Relaxed structures from a DFT study of Ca on Ga's site next to interstitial F in GaN (P63mc)

They can include metastable forms, forms that only their symmetry keeps from distorting, and reference structures, such as a clean host or a free molecule. Many lattices were held, and may come from another functional. Learned potentials proposed many of the starting structures, and made any amorphous part.

A supercell with the defect (1 Ca, 1 F, 35 Ga and 36 N atoms, charge -2), relaxed in r2SCAN:
73
Lattice="-7.9599 2.7574 5.1846 7.9599 -2.7574 5.1846 4.7759 8.2721 5.1846" pbc="T T T"
N -0.022 1.86 2.031
Ga -1.602 0.902 2.582
Ga 1.591 0.92 2.583
N 6.369 -1.84 4.52
N -1.626 0.898 4.52
N 4.799 0.9 4.504
N 0.032 3.723 4.538
N 3.193 3.713 4.515
N 1.583 0.925 4.579
N -3.074 3.721 4.621
Ga -0.059 1.874 5.142
Ga 3.23 1.866 5.141
Ga 4.777 -0.929 5.157
Ga -3.21 1.839 5.173
Ga 6.351 1.832 5.198
Ga -1.54 4.633 5.231
Ga 1.616 4.598 5.199
Ga 4.782 4.605 5.19
Ga 3.198 7.36 5.166
N -0.296 2.015 7.014
N 3.439 2.012 6.993
N 4.836 -0.961 7.067
N -3.257 1.836 7.127
N 6.412 1.841 7.142
N 4.818 4.645 7.134
N 0.032 7.318 7.147
N 3.186 7.34 7.117
N -4.764 4.593 7.176
N 1.604 4.584 7.15
N 7.964 4.559 7.165
N -1.6 4.672 7.169
N 6.357 7.342 7.174
Ca 1.54 0.957 7.679
Ga -1.654 0.947 7.752
Ga 4.786 0.908 7.787
Ga 7.973 0.943 7.79
Ga -3.164 3.676 7.751
Ga -0.039 3.716 7.782
Ga 3.239 3.698 7.758
Ga 6.363 3.664 7.788
Ga 9.557 3.663 7.787
Ga -4.781 6.421 7.77
Ga 1.603 6.419 7.781
Ga 4.771 6.448 7.77
Ga 7.935 6.411 7.763
Ga -1.595 6.481 7.791
Ga 0.003 9.196 7.786
F 3.168 0.013 8.546
N -0.01 3.682 9.741
N 3.198 3.655 9.721
N 6.38 3.704 9.739
N 9.562 3.678 9.736
N -1.605 6.423 9.742
N 1.598 6.398 9.734
N 4.734 6.42 9.699
N 7.972 6.421 9.697
N -3.177 9.194 9.718
N -0.005 9.074 9.8
N 1.524 0.959 10.009
Ga 6.353 7.302 10.331
Ga 3.193 1.803 10.388
Ga -0.04 1.856 10.441
Ga 1.605 4.562 10.359
Ga 4.773 4.594 10.372
Ga 7.972 4.61 10.387
Ga 0.002 7.289 10.404
Ga 3.171 7.348 10.368
Ga -1.574 10.119 10.384
N 6.328 7.056 12.185
N 1.606 4.591 12.308
N 4.74 4.558 12.315
N 3.167 7.357 12.321
Ga 4.759 6.393 12.939

A supercell with the defect (1 Ca, 1 F, 35 Ga and 36 N atoms, charge -2), relaxed in HSE06:
73
Lattice="-7.9599 2.7574 5.1846 7.9599 -2.7574 5.1846 4.7759 8.2721 5.1846" pbc="T T T"
N -0.023 1.86 2.032
Ga -1.603 0.904 2.581
Ga 1.59 0.92 2.582
N 6.37 -1.84 4.521
N -1.625 0.898 4.521
N 4.8 0.901 4.506
N 0.031 3.723 4.538
N 3.192 3.714 4.515
N 1.583 0.925 4.58
N -3.078 3.721 4.622
Ga -0.059 1.874 5.144
Ga 3.23 1.867 5.142
Ga 4.778 -0.929 5.158
Ga -3.209 1.84 5.173
Ga 6.353 1.832 5.197
Ga -1.544 4.632 5.228
Ga 1.615 4.599 5.197
Ga 4.782 4.605 5.189
Ga 3.198 7.36 5.166
N -0.291 2.012 7.016
N 3.439 2.016 6.992
N 4.836 -0.961 7.068
N -3.256 1.837 7.128
N 6.413 1.843 7.141
N 1.604 4.585 7.149
N 4.819 4.646 7.134
N 0.031 7.316 7.146
N 3.186 7.34 7.119
N -4.765 4.594 7.18
N 7.965 4.561 7.163
N -1.601 4.669 7.167
N 6.357 7.342 7.178
Ca 1.544 0.954 7.684
Ga -1.653 0.948 7.75
Ga 4.784 0.911 7.783
Ga 7.971 0.942 7.789
Ga -3.166 3.676 7.752
Ga -0.041 3.715 7.779
Ga 3.24 3.699 7.755
Ga 6.365 3.666 7.786
Ga 9.557 3.663 7.785
Ga -4.782 6.421 7.77
Ga 1.603 6.42 7.779
Ga 4.771 6.447 7.771
Ga 7.937 6.412 7.764
Ga -1.596 6.477 7.789
Ga 0 9.195 7.783
F 3.167 0.013 8.544
N -0.009 3.682 9.74
N 3.197 3.656 9.722
N 6.38 3.703 9.739
N 9.562 3.679 9.735
N -1.604 6.423 9.742
N 1.597 6.399 9.734
N 4.734 6.419 9.7
N 7.973 6.42 9.698
N -3.177 9.194 9.718
N -0.005 9.078 9.8
N 1.527 0.957 10.018
Ga 6.353 7.301 10.332
Ga 3.192 1.804 10.391
Ga -0.037 1.855 10.441
Ga 1.604 4.563 10.358
Ga 4.772 4.593 10.371
Ga 7.971 4.609 10.385
Ga 0.002 7.293 10.402
Ga 3.171 7.348 10.367
Ga -1.575 10.119 10.388
N 6.326 7.053 12.184
N 1.605 4.591 12.309
N 4.74 4.556 12.315
N 3.168 7.356 12.321
Ga 4.76 6.391 12.937

A supercell with the defect (1 Ca, 1 F, 35 Ga and 36 N atoms, charge -2), relaxed in PBEsol:
73
Lattice="-7.9599 2.7574 5.1846 7.9599 -2.7574 5.1846 4.7759 8.2721 5.1846" pbc="T T T"
N -0.024 1.861 2.031
Ga -1.603 0.903 2.582
Ga 1.591 0.921 2.58
N 6.368 -1.84 4.521
N -1.625 0.897 4.521
N 4.799 0.9 4.505
N 0.032 3.723 4.538
N 3.193 3.713 4.514
N 1.583 0.925 4.576
N -3.074 3.721 4.619
Ga -0.059 1.874 5.143
Ga 3.23 1.865 5.142
Ga 4.776 -0.929 5.159
Ga -3.209 1.839 5.172
Ga 6.352 1.833 5.197
Ga -1.541 4.632 5.232
Ga 1.616 4.597 5.199
Ga 4.781 4.605 5.19
Ga 3.197 7.36 5.167
N -0.294 2.015 7.014
N 3.438 2.01 6.994
N 4.833 -0.96 7.071
N -3.257 1.836 7.127
N 6.414 1.843 7.14
N 1.605 4.583 7.15
N 4.818 4.645 7.134
N 0.032 7.314 7.145
N 3.185 7.34 7.117
N -4.763 4.593 7.176
N 7.965 4.56 7.165
N -1.6 4.671 7.169
N 6.357 7.342 7.173
Ca 1.542 0.956 7.68
Ga -1.652 0.948 7.752
Ga 4.79 0.911 7.785
Ga 7.974 0.944 7.79
Ga -3.165 3.675 7.752
Ga -0.039 3.715 7.782
Ga 3.24 3.696 7.758
Ga 6.364 3.666 7.788
Ga 9.558 3.663 7.787
Ga -4.781 6.421 7.77
Ga 1.604 6.418 7.781
Ga 4.771 6.448 7.77
Ga 7.936 6.412 7.764
Ga -1.596 6.48 7.79
Ga 0.002 9.191 7.784
F 3.162 0.017 8.557
N -0.01 3.683 9.74
N 3.199 3.655 9.721
N 6.38 3.703 9.739
N 9.561 3.678 9.735
N -1.605 6.425 9.741
N 1.598 6.399 9.733
N 4.734 6.42 9.699
N 7.972 6.421 9.698
N -3.177 9.194 9.718
N -0.004 9.075 9.798
N 1.522 0.96 10.006
Ga 6.353 7.302 10.333
Ga 3.192 1.803 10.386
Ga -0.042 1.857 10.441
Ga 1.605 4.562 10.358
Ga 4.773 4.594 10.372
Ga 7.971 4.609 10.385
Ga 0.002 7.29 10.405
Ga 3.171 7.348 10.369
Ga -1.575 10.12 10.383
N 6.329 7.058 12.186
N 1.606 4.591 12.308
N 4.74 4.559 12.315
N 3.168 7.357 12.321
Ga 4.76 6.394 12.939

A supercell with the defect (1 Ca, 1 F, 35 Ga and 36 N atoms, charge -2), relaxed in RPBE:
73
Lattice="-7.9599 2.7574 5.1846 7.9599 -2.7574 5.1846 4.7759 8.2721 5.1846" pbc="T T T"
N -0.026 1.861 2.036
Ga -1.606 0.902 2.583
Ga 1.591 0.921 2.579
N 6.366 -1.84 4.519
N -1.626 0.895 4.521
N 4.798 0.898 4.502
N 0.037 3.725 4.538
N 3.195 3.713 4.514
N 1.582 0.926 4.576
N -3.064 3.724 4.621
Ga -0.059 1.874 5.139
Ga 3.227 1.863 5.139
Ga 4.773 -0.928 5.158
Ga -3.211 1.839 5.169
Ga 6.349 1.832 5.195
Ga -1.533 4.636 5.235
Ga 1.62 4.597 5.201
Ga 4.782 4.606 5.19
Ga 3.199 7.361 5.165
N -0.295 2.015 7.013
N 3.434 2.005 6.994
N 4.831 -0.959 7.07
N -3.259 1.836 7.124
N 6.416 1.844 7.139
N 4.818 4.645 7.134
N 0.034 7.312 7.144
N 3.184 7.34 7.116
N -4.763 4.592 7.174
N 1.606 4.58 7.152
N 7.966 4.557 7.167
N -1.599 4.674 7.172
N 6.356 7.343 7.171
Ca 1.534 0.962 7.68
Ga -3.163 3.675 7.747
Ga -1.654 0.948 7.751
Ga 4.797 0.913 7.785
Ga 7.976 0.945 7.79
Ga -0.038 3.715 7.784
Ga 3.24 3.693 7.758
Ga 6.363 3.665 7.789
Ga 9.56 3.661 7.789
Ga -4.78 6.419 7.769
Ga 1.606 6.416 7.782
Ga 4.77 6.45 7.769
Ga 7.934 6.41 7.761
Ga -1.596 6.484 7.792
Ga 0.003 9.184 7.783
F 3.158 0.019 8.575
N -0.011 3.684 9.741
N 3.201 3.652 9.72
N 6.381 3.705 9.739
N 9.563 3.678 9.737
N -1.606 6.423 9.742
N 1.6 6.394 9.734
N 4.733 6.421 9.699
N 7.97 6.422 9.696
N -3.176 9.195 9.717
N -0.005 9.065 9.799
N 1.513 0.966 10.005
Ga 6.352 7.305 10.331
Ga 3.193 1.799 10.383
Ga -0.05 1.86 10.445
Ga 1.607 4.558 10.357
Ga 4.773 4.594 10.371
Ga 7.972 4.611 10.385
Ga 0.003 7.282 10.408
Ga 3.171 7.348 10.37
Ga -1.573 10.121 10.379
N 6.33 7.066 12.188
N 1.608 4.591 12.306
N 4.74 4.56 12.314
N 3.168 7.358 12.322
Ga 4.76 6.397 12.939
